Crystal, Space group, Functional, Remark, "Energy of mixing ΔE_mix (reference states: ZnGa2SnN4 and ZnIn2SnN4, both in space group Pmm2) [meV/atom]"
ZnInGaSnN4, Pm, hybrid DFT (HSE06), doubtful: it includes the strain energy of another functional's geometry, 6.635